We ran LDA on scheelite LaNbO4 (remark: doubtful: it includes the strain energy of another functional's geometry) and found that its formation energy is -3.53 eV/atom. We ran PBEsol on Pb2Sn4TeSe5 (space group C2) (remark: doubtful: it relaxed to a cell whose proportions differ from the given one's by over 8%) and found that its formation energy is -0.44 eV/atom. We ran r²SCAN+D3(BJ) on YTeI (space group Pmmn) and found that its formation energy is -1.80 eV/atom. When CrNi2Ag (space group P4/mmm) is calculated with RPA@r²SCAN, the formation energy is 0.17 eV/atom. We ran PET-MAD-S 1.6 (machine-learned potential) on Sr3N2 (space group C2/m) and found that its formation energy is -0.67 eV/atom. Measurements on Sr3N2 (phase not stated) find a formation enthalpy of -93.4 kcal/mol (298 K). When Mg2Hf4CN (space group P-3m1) is calculated with rev-vdW-DF2, the formation energy is -0.78 eV/atom. We ran HSE06 on MoNi4 (space group R-3m) (remark: doubtful: the cell isn't fully relaxed) and found that its formation energy is 0.13 eV/atom. We ran MACE-MPA-0 (machine-learned potential) on YMn2Zn (space group R3m) and found that its formation energy is -0.07 eV/atom. When Sc2In2N (space group R-3m) is calculated with MACE-MPA-0 (machine-learned potential), the formation energy is -0.92 eV/atom. We ran vdW-DF2 on SrAlSiN3 (space group P21) and found that its formation energy is -1.53 eV/atom. When Zr2GaC (space group R3m) is calculated with r2SCAN, the formation energy is -0.83 eV/atom. We ran r2SCAN on Ra2LaAsO6 (space group Fm-3m) and found that its formation energy is -2.70 eV/atom. We ran r2SCAN on ZrIr2 (space group Cmmm) and found that its formation energy is -0.86 eV/atom. When CaGeP2 (space group I-42d) is calculated with SevenNet-0 (machine-learned potential), the formation energy is -0.54 eV/atom. When ZrRuPdSi2 (space group I-4m2) is calculated with LDA, the formation energy is -0.82 eV/atom. We ran RPA@PBEsol on WRuCoNi (space group Pmmm) (remark: doubtful: it includes the strain energy of another functional's geometry) and found that its formation energy is 0.04 eV/atom.